Calculated properties

N at the (10-12)[1-210] symmetric tilt grain boundary of hcp Ru (areal solute density 1/0.69 nm⁻²) was studied in PBEsol (remark: the same calculation in r2SCAN missed its lab check), where its segregation energy from an interstitial site in bulk Ru (negative if bound) (most stable site) equals -1.06 eV.